[r2SCAN on HSE06 geometries] beta-Si3N4 (P63/m), P on Si's site next to P on Si's site, charge -1, spin 1/2, about C1 symmetry, nucleus: N with 2 Si at 1.73 Å and 1 P at 1.76 Å, 1.76 Å from the atom with the most spin (remark: this charge is never the stable one): ¹⁴N NQCC = -2.84 MHz, Voronoi spin population of the atom = 0.057 electrons
[DD-PBE0 on HSE06 geometries] aluminum nitride, vacancy-H pair (V_Al–Hᵢ), charge -1, spin 1/2, about Cs symmetry, nucleus: N with 4 Al at 1.89 to 1.90 Å, 2.88 Å from the atom with the most spin (remark: the sign means little, as η is near 1): ¹⁴N NQCC = 0.11 MHz